Simulation summary

Zn on Hf's site near the interface of amorphous HfO2 on amorphous InGa3Zn2O8, 1.0 Å into the amorphous HfO2 from interface 1, at a site bonded to 5 O
functional: r2SCAN meta-GGA
remark: one site in one model; involves a charge at which the stack's own anions bond to each other; not converged with the cell's size; the same calculation in HSE06 missed its lab check
effective U for charge state -1: -0.69 eV

As vacancy near the interface of Al2O3 on cation-terminated In0.5Ga0.5As(001), 2.0 Å deep in In0.5Ga0.5As, measured from interface 1 (upper cation-terminated (001) face of In0.5Ga0.5As against Al2O3), 2 Ga + 2 In neighbours
functional: HSE06 hybrid DFT
remark: one site in one model; includes a wider rearrangement of the stack; not converged with the cell's size; this method missed its lab check
effective U for charge state -2: -0.67 eV

interstitial molecular O2 in amorphous indium gallium oxide (In:Ga = 3:1), mean over sites next to voids
functional: r2SCAN meta-GGA
remark: a learned potential made the glass; not checked against measurements, and a related check on crystals missed
effective electron–electron correlation energy U: 0.21 eV

interstitial H near the interface of Al2O3 on In-terminated InP(001), 4.4 Å into the amorphous Al2O3 from interface 1, the upper cation-terminated (001) face of InP against Al2O3, bonded to 1 O at charge +1, bonded to 2 Al at charge -1
functional: HSE06 hybrid DFT
remark: one site in one model; its depth differs with its charge; this method missed its lab check
effective U for charge state 0: -3.83 eV